Calculated properties

AlGa3N4 (space group Pm) was studied in GFN1-xTB (tight binding), where its total energy with respect to the Cm configuration with 42% unlike-atom pairs equals 0.458 meV per atom.
Within PBE+D4, ordered In₀.₂₅Ga₀.₇₅As (space group Cc, no. 9) (remark: doubtful: it includes the strain energy of another functional's geometry) is found to have a total energy with respect to the Cm configuration with 42% unlike-atom pairs of -2.716 meV per atom.
ordered ZnS₀.₂₅Se₀.₇₅ (space group Cm, no. 8) (Cm order with 46% unlike pairs) was studied in MACE-MPA-0+D3(BJ) (machine-learned potential), where its total energy with respect to the Cm configuration with 42% unlike-atom pairs equals -0.772 meV per atom.
ordered In₀.₇₅Al₀.₂₅Sb (space group Cm, no. 8) (Cm order with 38% unlike pairs) was studied in PET-OMAD-S (machine-learned potential), where its total energy with respect to the Cm configuration with 42% unlike-atom pairs equals -0.061 meV per atom.
Within SevenNet-0 (machine-learned potential), In3GaN4 (space group Pm) is found to have a total energy with respect to the Cm configuration with 42% unlike-atom pairs of -5.692 meV per atom.
ordered InAs₀.₂₅P₀.₇₅ (space group Pm, no. 6) was studied in PBE0 (remark: doubtful: it includes the strain energy of another functional's geometry), where its total energy with respect to the Cm configuration with 42% unlike-atom pairs equals -0.838 meV per atom.
Zn₃BeTe₄ (space group Cm, no. 8) (Cm order with 46% unlike pairs) was studied in GGA-PBE, where its total energy with respect to the Cm configuration with 42% unlike-atom pairs equals -3.629 meV per atom.
ordered Ga₀.₂₅Al₀.₇₅As (space group Pm, no. 6) was studied in GGA-PBE (remark: doubtful: it includes the strain energy of another functional's geometry), where its total energy with respect to the Cm configuration with 42% unlike-atom pairs equals -0.189 meV per atom.
Within SCAN, ordered AlP₀.₂₅As₀.₇₅ (space group Cc, no. 9) (remark: doubtful: it includes the strain energy of another functional's geometry) is found to have a total energy with respect to the Cm configuration with 42% unlike-atom pairs of -0.047 meV per atom.
Within PW91, ordered Sn₀.₁₂₅Si₀.₃₇₅Ge₀.₅ (space group Pm, no. 6) (remark: doubtful: it includes the strain energy of another functional's geometry) is found to have a total energy with respect to the Cm configuration with 42% unlike-atom pairs of -5.608 meV per atom.
Within LAK, ordered CdSe₀.₂₅Te₀.₇₅ (space group Cm, no. 8) (Cm order with 46% unlike pairs) (remark: doubtful: it includes the strain energy of another functional's geometry) is found to have a total energy with respect to the Cm configuration with 42% unlike-atom pairs of -2.769 meV per atom.
MgZn3O4 (space group Cc) was studied in GGA-PBEsol, where its total energy with respect to the Cm configuration with 42% unlike-atom pairs equals -0.175 meV per atom.
Within HSEsol, ordered In₀.₇₅Al₀.₂₅As (space group Cc, no. 9) (remark: doubtful: it includes the strain energy of another functional's geometry) is found to have a total energy with respect to the Cm configuration with 42% unlike-atom pairs of 0.007 meV per atom.